Computed values

[HSE06-D3(BJ)//r2SCAN+rVV10] a-HfO2 (6.7 OH/nm²), reaction C4H9S* + H* → BuSH at a full inhibitor layer of butanethiol (bound by BuSH + OH* → C4H9S* + H2O; 3.3 per nm²), 1.19 nm² cell (remark: r2SCAN+rVV10 missed its lab check on layers' densities and losses; one patch of a glass that a learned potential made): energy barrier = 1.06 eV, reaction energy with products adsorbed = 1.05 eV, reaction energy with products at infinite separation = 2.60 eV, desorption energy E_des of the gas-phase product = 1.55 eV
[r2SCAN+rVV10] Hf(OtBu)4 adsorbed on Ru(0001), with a full layer of H in fcc hollows, coverage 0.63 per nm², intact: surface distortion energy = 0.00 eV, E(adsorbate in adsorbed geometry) − E(relaxed free adsorbate) = 0.01 eV, interaction energy of the strained adsorbate and surface in the distortion/interaction analysis = -1.04 eV, Ec^nl contribution to E_ads = -0.90 eV
[LAK on r2SCAN geometries] amorphous In-Ga-Zn oxide (In:Ga:Zn = 1:1:4), O atom (bonded to 2 In and 2 Zn; 2.76 Å from the defect) at interstitial H (charge +1; as a hydroxyl; nearest metals Ga at 2.5 Å, Zn at 2.5 Å, Zn at 2.6 Å, Zn at 2.7 Å and In at 2.8 Å) (remark: such values missed their lab check; a learned potential made the glass; the sign means little, as η is near 1): C_Q(¹⁷O) = -2.85 MHz
[ωB97M-V//ωB97X-D3(BJ)] electron-impact dissociative attachment of GaFCl2 gas forming GaFCl and Cl⁻ (remark: not checked against measurements): thermodynamic threshold (T = 0 K) = 0.52 eV
[optB88-vdW//rev-vdW-DF2] AlH3I adsorbed on Al-terminated γ-TiAl(110) (remark: the same calculation in rev-vdW-DF2 missed its lab check; a bond is so stretched that an adsorbate may be little more than its pieces): reaction energy of formation from solid aluminum, gaseous HI and gaseous H2 = -2.73 eV
[PBEsol ΔSCF on r2SCAN+rVV10 geometries] bare CoSi2(111), ending in a Si-Co-Si trilayer, C atom (in C2H5; bonded to 2 H and C, and to Si of the surface) of reacted GaEt3 (split into C4H10Ga (on Co and Si) and C2H5 (on Si)), coverage 0.91 per nm² (remark: not checked against measurements; other products may be lower): core-level C 1s binding-energy shift (relative to C bonded to 2 H, C and Ga in gaseous GaEt3, after adding the adsorbate-free surface's work function) = -0.98 eV
[r2SCAN with HSE06 band edges] c-diindium trioxide, B interstitial (remark: a lower state may be missing): maximum stable charge state, q_max = 3 e, lower end of the stable charge-state range = 0.00 e
[r2SCAN+rVV10 on rev-vdW-DF2 geometries] unmodified copper (111), ordered monolayer of the thiol C7H8S (R-SH → RS* + ½ H2, R = benzyl), 5.21 molecules per nm², 2 per cell (remark: not checked against measurements; without the metal adatoms that real thiolates bind): reaction energy per molecule relative to the uncoated surface and gas-phase molecules (negative = favorable) = -1.51 eV
[DLPNO-CCSD(T)/CBS//B3LYP-D4 plus ωB97M-V/SMD solvation] the aqueous cleavage of the Si-N bond of Si(NH2)2-NH in the ring Si(NH2)2NH(SiH2NH) (a cluster model of silicon nitride) by acid hydrolysis with H3O⁺, 3 further explicit waters, etchant at 1 mol/L, associative path (remark: this method missed its lab check): Gibbs free energy of the fourth intermediate (adduct) relative to the separated reactants at 25 °C = -98.9 kJ mol⁻¹, free-energy difference at 25 °C (fifth transition state, with Si–N cleavage, minus separated reactants) = -92.2 kJ mol⁻¹, Gibbs free energy of the product complex relative to the separated reactants at 25 °C = -170.1 kJ mol⁻¹
[PBE0-D3(BJ)/SMD//B3LYP-D4] the aqueous cleavage of the Si-N bond of Si(NH2)3-NHSiH3 (a cluster model of silicon nitride) by H2O2 (keeping its O-O bond), 3 further explicit waters, etchant at 1 mol/L, associative path (remark: this method missed its lab check): Gibbs free energy of the product complex relative to the separated reactants at 25 °C = -36.6 kJ mol⁻¹
[one-shot HSE06 on r2SCAN+rVV10 orbitals and geometries] a free-standing (110) film of 8 cation layers cut from cubic (fluorite, Fm-3m) CeO2, with 4 HF taken up on each face per 42 Å² cell (remark: not checked against measurements; sensitive to the arrangement of H; one-shot gaps come out too wide in this compound; the k-mesh can miss a band edge): electron affinity E_vac − EC (bulk EC, avg. of both faces) = 3.75 eV
[r2SCAN+rVV10] SiH(NMe2)3 adsorbed on bare NiAl(110), coverage 1.08 per nm², intact (remark: this method missed its lab check; at best metastable, as a reacted form is lower in r2SCAN+rVV10): adsorption energy, defined as E(adsorbate/surface) − E(surface) − E(free adsorbate) = -1.08 eV
[HSE06 on r2SCAN geometries] InGaZnO4 (amorphous, low density, 5.24 g/cm³), Zn atom (bonded to 5 O at 2.00 to 2.27 Å) (the lower in coupling of 2 such), defect-free, quenched sample 6 (remark: such values missed their lab check; a learned potential made the glass): ⁶⁷Zn C_Q = -10.8 MHz
[r2SCAN ΔSCF] amorphous mixed oxide of indium, gallium and zinc in the atomic proportions 2:3:1, O atom (neighbours Ga at 1.90 Å (which has 5 O), Ga at 1.99 Å (5 O), In at 2.22 Å (6 O), In at 2.37 Å (6 O)), defect-free, quenched sample 2 (remark: not checked against measurements; a learned potential made the glass): O 1s XPS binding energy shift vs. the mean over O atoms in the defect-free film = 0.54 eV
[r2SCAN] amorphous mixed oxide of indium, gallium and zinc in the atomic proportions 2:1:1, Ga atom (bonded to 5 O; 3.94 Å from the defect) at an O vacancy (charge 0; the missing O was bonded to 3 In and 1 Zn; nearest metals Zn at 1.8 Å, In at 1.9 Å, In at 2.1 Å, In at 2.2 Å and In at 3.6 Å) (remark: such values missed their lab check; a learned potential made the glass; includes a lasting rearrangement of the glass): C_Q (e²qQ/h) of ⁷¹Ga = 12.4 MHz, EFG tensor asymmetry = 0.20
[r2SCAN + transition-state theory with r2SCAN vibrations] the Al adatom on Al/Cu-terminated D513 Cu2Al3(11-20), ideal cut (remark: this method missed its lab check on pure metals' adatoms; this ideal face wouldn't be stable in equilibrium): log₁₀(D⊥ / cm² s⁻¹) of the defect at 300 °C, perpendicular to [001] = -12.8